DFT results

When the reaction Zn (adatom) + Ga (top layer) → Zn (top layer) + Ga (adatom) (incorporation of an adatom) on adsorbate-free GaSb(110) (in-plane supercell area 1.58 nm²) is calculated with r2SCAN+rVV10, the Bader charge of the Zn atom in the top layer is 0.34 e.
We ran r2SCAN on Mg-site Zn in MgAl2O4 spinel and found that its QTAIM charge of the Zn atom with the defect in the 0 charge state is 1.33 e.